Calculated properties

DFT (LDA) run on SnSiS4 (I-4), on the lattice of SnGeS4 (remark: doubtful) finished: average electron effective mass = 0.36 m_e